Computed values

When HI2Nd (space group No. 194) (strained +1.5% in shear between [11-20] and [0001]) is calculated with MS-PBEl (remark: doubtful: the cells may be in different spin or electronic states, so their differences needn't come from the stated change), the largest local spin magnetic moment μ_spin is 2.675 Bohr magnetons.
We ran DFT (r2SCAN) on Mo2O6TiV (space group No. 146) (remark: doubtful) and found that its a-axis lattice constant is 5.022 Å, its lattice constant c is 14.74 Å, its volumetric mass density is 5.983 g/cm3 and its mean distance to the closest neighbouring atom is 2.018 Å.
When Ag4Hf3Sc (space group No. 107) is calculated with DFT (r2SCAN), the volumetric mass density is 10.81 g/cm3, the mean distance to the closest neighbouring atom is 2.886 Å, the a-axis lattice constant is 4.858 Å, the lattice constant c is 13.17 Å and the average Hf-site bond length (14 nearest neighbors) is 3.159 Å.
When GaPd4Sc2Zn (space group No. 123) is calculated with DFT-PBEsol, the V/N is 15.5 Å³ per atom.
We ran DFT (r2SCAN) on AgF6MgNa (space group No. 149) (at the lattice parameters of NaMgCuF6) (remark: doubtful: the cells may be in different spin or electronic states, so their differences needn't come from the stated change; without LO-TO splitting) and found that its highest phonon wavenumber at q = 0 (without LO–TO splitting) is 498 cm^-1.
We ran DFT-PBEsol on ordered Sc0.25In0.25Al0.5N (space group No. 12) (remark: without LO-TO splitting) and found that its highest phonon wavenumber at q = 0 (without LO–TO splitting) is 652 cm^-1.
When AlCuHfRh (space group No. 216) is calculated with DFT-PBEsol, the K0 is 173 GPa.
We ran DFT (LDA) on B1 thallium monochloride and found that its electron effective mass is 0.29 m_e. In the lab, TlCl (Pm-3m) shows an electron mass of 0.56 m_e (polaron mass, cyclotron resonance).
We ran rVV10 on AlAuMgPt (space group No. 216) and found that its mean density of states in a window of roughly ±0.2 eV centred on EF is 0.294 states/eV per atom and its mean Fermi velocity ⟨vF⟩ is 11.38 10⁵ m/s.
We ran DFT-PBEsol on Zr2HfN (space group P63/mmc) and found that its formation energy from the elements is -0.96 eV/atom.
When AuCuZn4 (space group No. 123) (at the lattice parameters of Pd4AuCu) is calculated with rev-vdW-DF2, the mean density of states in a window of roughly ±0.2 eV centred on EF is 0.231 states/eV per atom.
We ran PET-OMAD-S (machine-learned potential) on Mo2Si6W (space group No. 21) (remark: without LO-TO splitting) and found that its highest phonon wavenumber at q = 0 (without LO–TO splitting) is 409 cm^-1.